Task: estimate the HSE06-D3(BJ)//r2SCAN+rVV10 result for the reaction Mg(C5H5)2(g) + H* → MgC5H5* + C5H6(g) (exchange with a surface group; the molecule's C atom bonds to the surface group's H atom, and the rest of the molecule stays on the surface) at a surface N atom on hydrogen-covered GaN(000-1) (3/4 ML H, 1.05 nm² supercell) (remark: not checked against measurements; includes a rearrangement after desorption).
Answer: desorption energy of the gas-phase product -0.28 eV

Q: What does r2SCAN+rVV10 give for wurtzite AlN doped with 33.3% Y on the cation sites ((0001) film, +3% epitaxial strain, one Al₃₂Y₁₆N₄₈ SQS supercell)?
A: The average effective coordination number of Al is 3.9, the mean bond length around Al is 1.944 Å, the average effective coordination number of Y is 4.3, the mean bond length around Y is 2.263 Å, the average effective coordination number of N is 3.4 and the mean bond length around N is 1.994 Å.

Task: estimate the r²SCAN result for interstitial H in amorphous In-Zn oxide (In:Zn = 1:3) (remark: a learned potential made the glass; not checked against measurements; the RPA puts such levels lower in energy; some of its traps are shallow in r2SCAN, and may ionise in a larger cell).
Answer: spread (1σ) of the +1/-1 defect transition level over sites 0.19 eV, std. dev. of ε(+1/-1) across sites, each charge state taken after any hop to lower energy 0.20 eV and std. dev. among sites of the +1/-1 transition energy level (only hydride sites kept for q = -1) 0.16 eV

Task: estimate the r2SCAN+rVV10 result for (010)-oriented NiSi (Pnma axes, b shortest) with 0.9 fluorine atoms per square nanometer adsorbed on its previously bare surface (simulation cell with a 1.13 nm² cross-section parallel to the surface) (remark: a rebuilt layer, which a real surface needn't reach; the starting surface has a lower form).
Answer: mean Bader charge of added F bonded to 1 Si -0.89 e and average F-Si distance for added F with 1 bonded Si neighbors 1.609 Å

Q: What does GGA-PBEsol give for antipolar orthorhombic (Pbca) Hf0.5Zr0.5O2 with Ge on 6.25% of the cation sites (clamped to the polar phase's (111) plane at +2% biaxial strain, in its own lowest orientation, one quasi-random Hf15Zr15Ge2O64 cell) (remark: not checked against measurements)?
A: The smallest pseudocubic lattice constant is 5.053 Å, the intermediate-length cell edge in the pseudocubic setting is 5.074 Å and the pseudocubic long-axis length is 5.266 Å.

Task: estimate the r2SCAN+rVV10 result for the coincidence interface of RuAl(110) with Al-terminated α-Al2O3(0001) (matched at 8:5 surface cells, rotated by 0°, Al2O3 strained by 2.3% and 0.3%) (remark: the same calculation in r2SCAN missed its lab check; an idealized interface; a lower structure may exist; the conductor's atoms have changed the termination; the interface was relaxed in a higher electronic state).
Answer: thermodynamic work of adhesion 2.38 J m-2

Q: What does r²SCAN give for Co replacing Ga in InGaZnO₄ [P2/m] (cation-ordered structure, total magnetic moment 3 μB for q = +1 and 4 μB for q = 0) (remark: the spin is unsure)?
A: The mass-weighted lattice relaxation ΔQ between the +1 and 0 charge states is 1.74 amu^½ Å and the maximum displacement of any atom between the q = +1 and q = 0 geometries is 0.17 Å.

Q: What does HISS give for As replacing N in beta-Si₃N₄ [P6₃/m] (3-fold Si-coordinated N site, mean distance 1.74 Å, total magnetic moment 1 μB for q = -3 and 0 μB for q = -4) (remark: it has rearranged away from the named sites; one charge is never the lowest (negative U); an unsure charge correction; such values missed their lab check)?
A: The vertical photoionization energy for electron emission from charge state -4 is 2.12 eV and the vertical emission energy for recombination of a valence band hole with the defect in charge state -4 is 4.50 eV.

Task: estimate the RPBE//r2SCAN+rVV10 result for the etch reaction YF3(s) + 3 CH4(g) → Y(CH3)3(g) + 3 HF(g) of bulk YF3 [Pnma] (remark: only r2SCAN+rVV10 has a lab check's verdict).
Answer: overall ΔE per removed atom 10.68 eV

Q: What does r²SCAN give for the 12 non-hydroxyl O atoms (those within 4 Å of the defect) at interstitial H (charge -1; as a hydroxyl; nearest metals Zn at 2.2 Å, Zn at 2.7 Å, In at 2.7 Å, Zn at 2.7 Å and Zn at 2.8 Å) in amorphous In-Ga-Zn oxide (In:Ga:Zn = 1:1:4) (remark: not checked against measurements; a learned potential made the glass; it may ionize in a larger cell; metals trap two of the electrons, and in HSE06 such forms are almost never as stable as charge +1; without the cell's charged background, about 0.2 eV higher per unit of positive charge)?
A: The average defect-induced change in the initial-state O 1s binding energy of the same atoms is -0.13 eV.

Q: What does r²SCAN give for interstitial Si in ZrSi₂ [Cmcm] (remark: this method missed its lab check on diffusion in compounds)?
A: The migration energy along a is 0.85 eV, the activation energy for diffusion along a (formation + migration), stoichiometric crystal at 300 °C is 3.74 eV, the migration energy along the b axis is 1.28 eV, the activation energy for diffusion along b (formation + migration), stoichiometric crystal at 300 °C is 4.17 eV, the E_m along c is 0.99 eV and the Q∥c (formation plus migration), stoichiometric crystal at 300 °C is 3.88 eV.

Q: What does B3LYP-D4/C-PCM give for the first transition state in the aqueous cleavage of the Si-O bond of SiF3-OSi(NH2)3 (a cluster model of silicon oxynitride) by HF with H3O⁺ (3 further explicit waters, etchant at 1 mol/L, its parts already together, associative path; at this point: Si-F forms and H transfer)?
A: The Si–O distance to the leaving group is 1.587 Å, the absolute value of the imaginary frequency is 122 cm^-1, the forming Si–F bond distance is 2.528 Å and the angle θ between the incipient bond and the bond to the leaving group (LG) is 80 degrees.